{"compound": "cubic diamond (C)", "system": "arsenic substitutional (AsC), lowest-energy structure taken separately for each charge", "method": "HSE06 hybrid DFT", "relaxation volume in charge state 0 [Å^3]": 11.6, "formation energy sensitivity to equibiaxial tensile strain in the (001) plane for the defect with charge 0, ∂E_form/∂ε [meV/%]": -598, "strain derivative of the defect formation energy for uniaxial stress along [110] (tensile strain positive), charge state 0, minimum over defect orientations [meV/%]": -337, "strain sensitivity of the defect formation energy under [110] uniaxial tensile stress, signed maximum over orientations (q = 0) [meV/%]": -255}
{"compound": "a-SiO2 (4.1 OH/nm²)", "system": "etch step (*O)3SiF + HCOOH(g) → (*O)2SiF(OCHO) + *OH (HCOOH breaking the Si-O back bond), Si center, neighbors before reaction F (1.59 Å), O (1.60 Å), O (1.61 Å) and O (1.63 Å), scission of the 1.63 Å bond, 1.45 nm² cell", "method": "HSE06-D3(BJ)//r2SCAN+rVV10", "remark": "one patch of a glass that a learned potential made; one site of one small amorphous model; the reference surface relaxed to a lower form; the surface is metastable, as it has a lower form", "calculated thin-slab bandgap (before the etch step, surface states included) [eV]": 7.55, "highest occupied level of the slab relative to the vacuum level before reaction [eV]": -9.38, "E_LUMO (slab, before reaction, vs. vacuum) [eV]": -1.84, "calculated energy gap Eg of the thin slab with its surface states at the transition state [eV]": 7.45, "calculated gap between the highest occupied and lowest unoccupied levels of the thin slab with adsorbed products, including surface states [eV]": 7.10}
{"compound": "layer of O adatoms on the (10-11) surface of Ru", "system": "slab cell with a surface area of 0.93 nm²", "method": "rev-vdW-DF2", "remark": "the surface itself rearranges; a forced packing, past saturation", "Φ at 16.2 adsorbates per nm² [eV]": 7.04, "average Bader charge per adsorbate at a coverage of 16.2 nm⁻² [e]": -0.71}
{"compound": "gas-phase reaction GaCl3(NH2Me) → GaCl3 + MeNH2", "method": "a collision-limit estimate on r2SCAN-D4//PBE0-D3(BJ)", "remark": "not checked against measurements", "maximum possible log10 k∞ at 200 °C, k∞ in s⁻¹": 1.7, "maximum possible log10 k∞ at 300 °C, k∞ in s⁻¹": 4.5, "maximum possible log10 k∞ at 400 °C, k∞ in s⁻¹": 6.5}
{"compound": "reaction NiI2(g) → NiI(g) + I(g)", "method": "CCSD(T)//ωB97X-D3(BJ)", "remark": "not checked against measurements", "bond dissociation energy (BDE) at 0 K [eV]": 2.38}
{"compound": "SiH4 adsorbed on fluorinated rutile GeO2(110), with 5.6 terminal F and 5.6 bridging F per nm²", "system": "coverage 0.93 per nm², intact", "method": "ωB97M-V//r2SCAN+rVV10", "remark": "not checked against measurements; depends on the slab's thickness", "ΔE_ads (negative means binding) [eV]": -0.21}
{"compound": "Co2MoB4", "space_group": "Immm", "system": "r²SCAN geometry, a < b < c setting", "method": "GGA-PBEsol", "(ρ₀λ)_a, constant mean free path [×10⁻¹⁶ Ω m²]": 13.7, "ρλ along the b axis at constant λ [×10⁻¹⁶ Ω m²]": 11.6, "product of bulk resistivity and electron mean free path for current along c, with constant mean free path [×10⁻¹⁶ Ω m²]": 21.6, "constant-mean-free-path ρλ (harmonic mean over the three principal axes) [×10⁻¹⁶ Ω m²]": 14.6}
{"compound": "gas-phase dissociative ionization e⁻ + SiH(OMe) → Si(OMe) + H⁺ + 2 e⁻", "method": "B2GP-PLYP-D3(BJ)//ωB97X-D3(BJ)", "remark": "not checked against measurements", "thermochemical threshold at 0 K [eV]": 16.65}
{"compound": "rock salt Al0.75Sc0.25N with compensating vacancies on 4.17% of the cation sites and compensating vacancies on 4.17% of the N sites", "system": "stress-free, one quasi-random Al34Sc12N46 cell", "method": "HSE06 on r2SCAN+rVV10 geometries", "remark": "the same calculation in r2SCAN+rVV10 missed its lab check", "energy relative to the wurtzite phase [meV per formula unit]": 100.0}
{"compound": "conversion of Al(N(CH3)2)3* and CoCl2* into Al(N(CH3)2)3Cl* and CoCl* on aluminum/cobalt-terminated CoAl(110)", "method": "RPBE//rev-vdW-DF2", "remark": "this method puts whole depositions too far uphill; the program warned about an electronic state", "reaction energy for separately adsorbed reactants and products [eV]": 0.12}
{"compound": "single Ti atom on free-standing ML 1H-WSe2 with a pair of nearest-neighbour vacant Se columns", "method": "rev-vdW-DF2 on r2SCAN+rVV10 geometries", "remark": "not checked against measurements; assumes that the spin changes freely; leaving the opening costs more", "through-sheet diffusion barrier from where the atom lands [eV]": 1.12}
{"compound": "wurtzite GaN", "system": "defect pair of a nitrogen interstitial and hydrogen in an interstitial position (N(i)–H(i)), lowest-energy structure taken separately for each charge", "method": "HSE06 hybrid DFT", "remark": "not checked against measurements", "hydrostatic strain-induced shift in formation energy for charge state q = +1 at ΔV/V = -1.5%, with EF at the valence band maximum [meV]": 267, "hydrostatic strain-induced shift in formation energy for charge state q = +1 at ΔV/V = +1.5%, with EF at the valence band maximum [meV]": -258, "formation energy at -2% (001) biaxial strain relative to the unstrained crystal, charge state +1, Fermi level at the valence band maximum [meV]": 617, "formation energy at +2% (001) biaxial strain relative to the unstrained crystal, charge state +1, Fermi level at the valence band maximum [meV]": -462, "formation energy at -1% strain under [100] uniaxial stress relative to the unstrained crystal, charge state +1, energetically most favourable orientation, Fermi level at the valence band maximum [meV]": 81, "formation energy at +1% strain under [100] uniaxial stress relative to the unstrained crystal, charge state +1, energetically most favourable orientation, Fermi level at the valence band maximum [meV]": -111}
{"compound": "the gas-phase dissociative electron attachment e⁻ + SnH2(NHMe2) → SnH(NHMe2)⁻ (as loosely held pieces) + H", "method": "B2GP-PLYP-D3(BJ)//ωB97X-D3(BJ)", "remark": "not checked against measurements", "thermochemical threshold at 0 K [eV]": 2.21}
{"compound": "Si(100)-(2×1), with one H on each dimer atom", "system": "reaction [C4H9O3P]H* + MoO2Cl2 → [C4H9O3P]MoO2Cl* + HCl at a full inhibitor layer of butylphosphonic acid (bound by BuPO3H2 + H* → PC4H10O3* + H2; 5.1 per nm²), 1.18 nm² cell, gas at 10 Pa", "method": "transition-state theory on HSE06-D3(BJ)//r2SCAN+rVV10", "remark": "not checked against measurements; a chelated product may be lower; from a constrained structure, not a true saddle; the products lie above the transition state; with estimated vibrations", "log10(net TOF / s⁻¹) at 250 °C, without competing reactions": -12.9, "log10(net TOF / s⁻¹) at 400 °C, without competing reactions": -9.7, "log10(net TOF / s⁻¹) at 550 °C, without competing reactions": -7.7}
{"compound": "the aqueous cleavage of the Ge-N bond of Ge(OH)3-NH2 (a cluster model of the oxidised surface of a nitride of Ge) by OH⁻", "system": "3 further explicit waters, etchant at 1 mol/L, associative path", "method": "r2SCAN-D4/SMD//B3LYP-D4", "remark": "this method missed its lab check", "ΔG(INT3, adduct) vs. separated reactants at 25 °C [kJ mol⁻¹]": -25.8, "fourth transition-state free energy with respect to infinitely separated reactants (germanium–nitrogen bond cleavage, 25 °C) [kJ mol⁻¹]": -19.0, "Gibbs free energy of the product complex relative to the separated reactants at 25 °C [kJ mol⁻¹]": -37.5}
{"compound": "zinc-blende InAs", "space_group": "F-43m", "system": "silver in an interstitial position (Ag(i))", "method": "r2SCAN+rVV10", "net atomic charge of Ag from Bader analysis, defect charge state +1 [e]": 0.12}
{"compound": "RhSi", "space_group": "Pnma", "system": "at stoichiometry", "method": "PBEsol + transition-state theory with r2SCAN vibrations", "remark": "the same calculation in r2SCAN missed its lab check on diffusion in compounds; a lower path may exist", "activation energy for net-transport (not tracer) diffusion of Rh along the a axis at 300 °C [eV]": 5.06, "log10 D_Rh (cm²/s) at 100 °C, ∥ a, net transport, not tracer": -65.7, "log10 D_Rh (cm²/s) at 300 °C, ∥ a, net transport, not tracer": -42.2, "log10 D_Rh (cm²/s) at 400 °C, ∥ a, net transport, not tracer": -35.6}
{"compound": "slab model of the orthorhombic Pca21 Hf0.5Zr0.5O2 (111) surface (free-standing, 5 cation layers)", "system": "polar axis c, Hf and Zr in alternate planes, in-plane lattice relaxed, with areas as cut, with 1 × (OH⁻ added on the positive face and H⁺ added on the negative face) per 45 Å² cell", "method": "LDA on r2SCAN+rVV10 geometries", "remark": "not checked against measurements", "surface energy σ (mean of both faces, relative to the crystal and free H2O at 0 K) [J m-2]": 0.99, "formation energy relative to monoclinic P21/c bulk and gas-phase H2O at 0 K [meV per cation]": 324.3, "energy of the uncleaved crystal above the bulk monoclinic phase (space group P21/c) [meV per cation]": 43.3, "E(products) − E(reactants) per pair of charges put on the faces when the bare slab takes up H2O [eV]": -2.937}
{"compound": "C-alloyed polar Pca2₁ ZrO2 with C on 3.12% of cation sites", "system": "zero stress, single Zr31CO64 SQS, homogeneous polarization switching via Pbcm, O ions crossing the cation planes", "method": "r2SCAN meta-GGA", "remark": "not checked against measurements", "switching barrier Eb [meV per formula unit]": 198.0, "reaction energy of polarization switching, E_final − E_initial, without dopant rearrangement [meV per formula unit]": 0.0, "½ΔP on switching, c-axis component [μC/cm²]": 70.0}
{"compound": "CoSi", "space_group": "P213", "system": "suspended (100)-oriented film, 0.44 nm in thickness,, at 300 K, transport along the less conducting in-plane <100> axis, 8 atomic layers thick, two Co/Si surfaces each cut 0.87 Å above the adjacent Co/Si layer", "method": "PBEsol on rescaled r2SCAN geometries", "remark": "not checked against measurements; the relaxation wasn't fully converged; functionals differ widely on its moments", "ballistic Landauer conductance per unit width at μ − EF = -0.2 eV [G₀/nm]": 3.19, "ballistic Landauer conductance per unit width at μ − EF = -0.1 eV [G₀/nm]": 2.31, "ballistic Landauer conductance per unit width at μ − EF = +0.1 eV [G₀/nm]": 2.19, "ballistic Landauer conductance per unit width at μ − EF = +0.2 eV [G₀/nm]": 4.07}
{"compound": "the aqueous equilibrium [CuF3(H2O)3]⁻ ⇌ [CuF3(OH)(H2O)]²⁻ + H2O + H⁺", "method": "PBE0-D3(BJ)/SMD//B3LYP-D4 with 12 explicit outer waters", "remark": "the same calculation in ωB97M-V/SMD missed its lab check; the method's mean absolute error on like measurements is 2.2 log units", "acid dissociation exponent at 25 °C": 7.6}
{"compound": "a-Al2O3 (7.2 OH/nm²)", "system": "surface O atom (bonded to 3 Al; 2.8 Å below the surface's top heavy atom; O-Al 1.76 to 1.85 Å; one of 6 alike)", "method": "PBEsol ΔSCF on r2SCAN+rVV10 geometries", "remark": "one small patch, and a learned potential made the glass; the surface is metastable, as it has a lower form", "EB(O 1s) (E_vac = 0, calibrated to one experimental line) [eV]": 536.76, "binding energy offset of the oxygen 1s photoemission peak from the substrate's own peak [eV]": 0.72}
{"compound": "wurtzite ZnO", "space_group": "P63mc", "system": "As on Zn's site, charge +2, spin 1/2, about C3v symmetry, nucleus: As with 4 O at 1.79 to 1.86 Å, part of the defect and with the most spin", "method": "HSE06 hybrid DFT", "remark": "this charge is never the stable one; the isotropic part lacks core polarization; in a test radical the isotropic part was over 25% off the all-electron value", "⁷⁵As isotropic hyperfine coupling constant a_iso [MHz]": 4900, "⁷⁵As anisotropic HFCC (A∥ − A_iso)/2 [MHz]": 24.2}
{"compound": "CH2CH* → CH2C* + H* on Al/Rh-terminated RhAl(110)", "method": "rev-vdW-DF2", "remark": "not checked against measurements", "reaction energy for separately adsorbed reactants and products [eV]": 0.13}